First-principles data

PET-OMAD-S+D3(BJ) (machine-learned potential) gives AsGe2P in Cm a G_VRH of 34.65 GPa, a Young's modulus E in the Hill approximation of 84.95 GPa and a Hill-averaged Poisson ratio of 0.226. r2SCAN gives a (110)-oriented surface of cubic sodium bismuthide (slab thickness = 13.4 Å) an IP of 3.47 eV. PBE+D3(BJ) gives a neutral indium monovacancy in Ga3InSe4 in P3m1 (32-atom simulation cell, -1% equibiaxial strain parallel to (0001)) an average outward movement of the atoms coordinating the defect site of 0.043 Å and a maximum host-atom displacement of 1.191 Å. LDA predicts that a neutral indium monovacancy (site 1 of 3) in Al2As2In3P3 in Cm (30-atom cell, chemical potentials of the pure elements) (remark: doubtful: it includes the strain energy of another functional's geometry) has an E_f of 4.07 eV. PBEsol predicts that CoRh in R-3m has a near-Fermi-level density of states (DOS, window half-width ≈ 0.4 eV) of 1.434 states/eV per atom, a spin polarisation near the Fermi level of -19.98 % and a maximum local spin moment of 1.725 Bohr magnetons. WC gives a (11-20)-oriented surface of NiAs-type chromium monotelluride (slab thickness = 4.1 Å) a work function Φ of 4.36 eV. LDA predicts that a (001)-oriented surface of B1 hafnium mononitride (slab thickness = 11.3 Å) has a near-Fermi-level density of states (DOS, window half-width ≈ 0.2 eV) of 0.314 states/eV per atom. r2SCAN predicts that NbV in Pm-3m (remark: doubtful: the cell and its end members may not have kept one structure) has a ΔE_mix vs. Im-3m V and Im-3m Nb of 62.85 meV per atom. RPBE predicts that a (110)-oriented surface of lithium nitride hydride in I4_1/a (slab thickness = 5.1 Å) has a CBM depth below vacuum of 1.34 eV. PBE gives a (101)-oriented surface of tetrataenite (FeNi) (slab thickness = 6.2 Å) a near-Fermi-level density of states (DOS, window half-width ≈ 0.2 eV) of 0.928 states/eV per atom, a spin polarisation near the Fermi level of -65.88 % and a maximum local spin moment of 2.809 Bohr magnetons. PBEsol gives niobium substituting for zirconium (site 2 of 3) in N6TiZr5 in P-6m2 (doped with 20% niobium) a near-Fermi-level density of states (DOS, window half-width ≈ 0.4 eV) of 0.318 states/eV per atom. r2SCAN gives a (11-20)-oriented surface of AlGaNP in R3m (slab thickness = 6.9 Å) a CBM depth below vacuum of 3.97 eV. PBEsol gives a neutral iodine monovacancy in lithium iodate in P3 (supercell of 30 atoms) (remark: doubtful: the moment doesn't fit the electron count, so bands are partly filled on this k-mesh) a net μ_spin per cell of 0.851 Bohr magnetons and a maximum local spin moment of 0.063 Bohr magnetons. PBEsol predicts that a (110)-oriented surface of FeMnV2 in P4/mmm (slab thickness = 6.0 Å) (remark: doubtful) has a net magnetic moment μ of 0.19 μ_B/atom. PBEsol gives gold substituting for nickel (site 2 of 4) in Fe2MnNi9 in P4/mmm (doped with 11.1% gold) a near-Fermi-level density of states (DOS, window half-width ≈ 0.4 eV) of 0.754 states/eV per atom, a spin polarisation near the Fermi level of -47.47 %, a net μ_spin per cell of 14.23 Bohr magnetons and a maximum local spin moment of 3.529 Bohr magnetons. PBE+D4 predicts that In3AlN3Sb in Pmm2 has a near-Fermi-level density of states (DOS, window half-width ≈ 0.4 eV) of 0.146 states/eV per atom. WC predicts that a (100)-oriented surface of Al4CuPt in I422 (slab thickness = 9.1 Å) has a work function Φ of 4.07 eV. PET-OMat-S (machine-learned potential) gives Ag2ClBr in R-3m a mean atomic volume of 23.4 Å^3/atom. r2SCAN gives Ga3LaPd2 in P6/mmm a near-Fermi-level density of states (DOS, window half-width ≈ 0.4 eV) of 0.396 states/eV per atom. PBE+D3 gives a neutral O vacancy (site 2 of 4) in SnSiO4 in Pc (24-atom cell, from the pure elements) an E_f of 3.07 eV. HSEsol gives an atomically thin sheet of tungsten disulphide a CBM depth below vacuum of 3.82 eV. PET-MAD-S 1.6 (machine-learned potential) gives MoGeSi in Cmmm a mean atomic volume of 14.1 Å^3/atom. SevenNet-l3i5 (machine-learned potential) gives rock-salt sodium bromide in Fm-3m a G_VRH of 10.20 GPa, a Young's modulus E in the Hill approximation of 26.00 GPa, an elastic constant C11 of 35.27 GPa, an elastic constant C12 of 11.20 GPa, an elastic constant C44 of 9.13 GPa and a Hill-averaged Poisson ratio of 0.275. Measurements on NaBr (Fm-3m) find a shear modulus of 11 GPa (cubic, 293 K, polycrystal average from single-crystal data), a Young's modulus of 29 GPa, a C11 of 40.12 GPa (NaCl structure, single crystal, 298 K, adiabatic, ultrasonic), a C12 of 9.7 GPa (rock-salt, single crystal, 293 K), a C44 of 9.7 GPa (rock-salt, single crystal, 293 K) and a Poisson's ratio of 0.264 (rock salt, 295 K, Hill average of single-crystal elastic constants, ultrasonic pulse). PBEsol gives AlInLuO6Sc in R3 a low-frequency dielectric constant of 15.1. vdW-DF-cx predicts that a neutral phosphorus monovacancy (site 2 of 6) in triclinic ruthenium tetraphosphide (supercell of 30 atoms) (remark: doubtful: the moment doesn't fit the electron count, so bands are partly filled on this k-mesh) has a net μ_spin per cell of 0.687 Bohr magnetons and a maximum local spin moment of 0.148 Bohr magnetons. PBE0@PBE gives a neutral Ga-on-B antisite in Ga3AlB2P6 in Cm (36-atom cell) a calculated largest spacing between adjacent energy levels near the Fermi level of 2.265 eV and a calculated energy gap between occupied and unoccupied states of 2.265 eV. PBE predicts that a (11-20)-oriented surface of C2TiW in R-3m (slab thickness = 6.1 Å) (remark: doubtful: it includes the strain energy of another functional's geometry) has a surface energy per unit area of 3.03 J/m². PW91 gives Hf substituting for Zr in ZrTaC2 in R-3m (1 in 7) a near-Fermi-level density of states (DOS, window half-width ≈ 0.4 eV) of 0.282 states/eV per atom. HSE06@PBE predicts that a neutral Sb-on-Al antisite (next to 3 As and 1 Sb) in Al2AsSb in R3m (28-atom cell) has a calculated largest spacing between adjacent energy levels near the Fermi level of 1.011 eV and a calculated energy gap between occupied and unoccupied states of 1.011 eV. PBE0@PBE predicts that a (10-10)-oriented surface of B4 zinc(II) oxide (slab thickness = 5.7 Å) has a calculated bandgap of 3.70 eV. In experiments on bulk ZnO (P63mc), the band gap is 3.2 eV (300 K). PBE gives a (100)-oriented surface of B4Cr3 in Immm (slab thickness = 5.8 Å) (remark: doubtful) a work function Φ of 4.67 eV. Experimentally, B4Cr3 (Immm) has a work function of 3.14 eV (298 K). PBEsol predicts that a (111)-oriented surface of Br6OsRb2 in Fm-3m (slab thickness = 11.9 Å) has a work function Φ of 5.02 eV.